SCAN predicts that SnCdSe2 (P4/mmm, No. 123) has a ΔHf of -0.4 eV atom⁻¹.

PET-MAD-S 1.6 (machine-learned potential) gives CuSr2 (I4/mcm, No. 140) a polycrystalline shear modulus in the Voigt-Reuss-Hill approximation of 9.57 GPa, an E_Hill of 25.19 GPa, a c11 of 43.13 GPa, a c12 of 19.25 GPa, a c13 of 11.16 GPa and a c33 of 37.51 GPa.

r2SCAN predicts that TiW3N4 (P-6m2) has a phonon contribution to the basal-plane electrical resistivity at 300 K of 29.44 micro-ohm cm, a ρc (phonon-limited, 300 K) of 275.8 micro-ohm cm, an electron-phonon coupling strength λ of 0.909 and an electronic MFP λe (T = 300 K) of 2.629 nm.

HSE12 gives NiAs-type PdTe (under uniaxial strain of +2.4% in the [1-100] direction) (remark: doubtful) a mean magnitude of the group velocity on the Fermi surface of 7.214 10⁵ m/s.

mBEEF predicts that Mg2Pb5Se2Te5 (R3m) (remark: doubtful: the gap is so narrow that the bands may be inverted) has an electron band mass of 0.66 m_e.

PBEsol+DMFT gives PtTi3N (Pm-3m, No. 221) (in the Cr3PtN lattice) a theoretical band gap of 0.0 eV.

PBEsol gives AlGaPSb (Pmm2, No. 25) ((010)-plane biaxial strain: +1%) a cell volume per atom of 25 Å^3/atom.

PET-OMAD-S (machine-learned potential) gives HgTi2 (I4/mmm, No. 139) a c11 of 174.3 GPa, a c12 of 47.92 GPa, a c13 of 85.99 GPa, a c33 of 137.9 GPa and a c44 of 58.24 GPa.